Computed values

Crystal, Symmetry, Functional, Result
CaTcRuP2, "I-4m2, no. 119", r²SCAN, volume 16.4 Å³ per atom
LaRuBH, "P4/nmm, no. 129", r²SCAN, volume 15.7 Å³ per atom
IrInSn, "F-43m, no. 216", r²SCAN, ⟨ε_2^inter⟩ (λ = 800–2500 nm) 17.2; spectrally averaged (700–1350 nm) volume-normalised absorption of a small nanosphere in water 6.0 μm² per μm³; spectrally averaged (400–700 nm) volume-normalised absorption of a small nanosphere in water 23.0 μm² per μm³
KAsBr6, "R-3, no. 148", r2SCAN+rVV10, calculated density 4.13 g/cm^3; E_hull (compound itself excluded from the hull) 110 meV/atom; E_coh per atom 2.26 eV atom⁻¹